PBEsol on HSE06 geometries gives the Fe_Ga–S_N complex in gallium(III) nitride (charge 0, spin 2, about Cs symmetry, nucleus: Ga with 4 N at 1.95 to 1.96 Å, 4.76 Å from the atom with the most spin) (remark: the isotropic part lacks core polarization) an isotropic hyperfine parameter a(⁶⁹Ga) of 15.6 MHz and a ⁶⁹Ga anisotropic hyperfine parameter b (A∥ = a + 2b) of 1.02 MHz.